{"compound": "MnSn2", "space_group": "I4/mcm", "method": "r²SCAN+DMFT at 600 K with a fixed double counting, paramagnetic, from the conductivity under 0.5 eV", "plasma energy ħω_p from σ1(ω) below 0.5 eV in dynamical mean-field theory [eV]": 4.49}
{"compound": "SrGe2", "space_group": "Pnma", "system": "(001) surface", "method": "r²SCAN", "IP [eV]": 3.33}